Computed values

We ran PBE on Cu2MgHfSe4 in P-3m1 and found that its density of electronic states g(E) within roughly 0.2 eV on either side of the Fermi level is 0.501 states/eV per atom.